Simulation summary

Zr4CN3 (space group Pm-3m) / r²SCAN / crystal density 7.07 g/cc / energy relative to competing phases 5 meV/atom / energy of cohesion 7.33 eV atom⁻¹ / DOS at EF 0.29 per eV per atom
promethium trichloride (space group No. 194) / r²SCAN+rVV10 / crystal density 3.22 g/cc / energy relative to competing phases 195 meV/atom; vs measured: PmCl3 (hexagonal, P63/m): density = 4.19 g/cm³ (298 K, X-ray density)
B1 barium monotelluride / r²SCAN / crystal density 4.99 g/cc / energy relative to competing phases -311 meV/atom / energy of cohesion 4.27 eV atom⁻¹; vs measured: density = 5.13 g/cm³ (298 K), cohesive energy = 707 kJ/mol (heats of formation)
rubidium cyanamide (space group No. 12) / r²SCAN / crystal density 3.39 g/cc / energy relative to competing phases -283 meV/atom / energy of cohesion 4.30 eV atom⁻¹
Ag17In9 (space group No. 8) / r²SCAN / crystal density 9.59 g/cc / energy relative to competing phases 8 meV/atom / energy of cohesion 2.76 eV atom⁻¹ / DOS at EF 0.21 per eV per atom
Mg5MnRh6 (space group No. 65) / r²SCAN / crystal density 7.56 g/cc / energy relative to competing phases -3 meV/atom / energy of cohesion 4.18 eV atom⁻¹ / DOS at EF 0.46 per eV per atom
NaLiO (space group P4/nmm) / r²SCAN / crystal density 2.57 g/cc / energy relative to competing phases 8 meV/atom / energy of cohesion 3.49 eV atom⁻¹
KZnAs (space group No. 194) / r²SCAN+rVV10 / crystal density 3.87 g/cc / energy relative to competing phases -100 meV/atom / energy of cohesion 2.48 eV atom⁻¹
Zr6N5 (space group No. 12) / r²SCAN / crystal density 7.06 g/cc / energy relative to competing phases -1 meV/atom / energy of cohesion 7.07 eV atom⁻¹ / DOS at EF 0.38 per eV per atom
Ba2AlGe2 (space group No. 12) / r²SCAN / crystal density 4.76 g/cc / energy relative to competing phases 32 meV/atom / energy of cohesion 3.68 eV atom⁻¹ / DOS at EF 0.21 per eV per atom
Hf2AuAl3 (space group No. 194), spin-restricted / r²SCAN / crystal density 10.24 g/cc / energy of cohesion 5.08 eV atom⁻¹ / DOS at EF 0.701 per eV per atom
Be15VS16 (space group No. 160) / r²SCAN / crystal density 2.43 g/cc / energy relative to competing phases 60 meV/atom / energy of cohesion 4.56 eV atom⁻¹